DFT results

## ordered LaCo2Sb1.5As0.5 (Amm2)
PBEsol+SOC results
remark: doubtful: it includes the strain energy of another functional's geometry
excess enthalpy over a mechanical mixture of I4/mmm LaCo2As2 and I4/mmm LaCo2Sb2: 1.871 meV/atom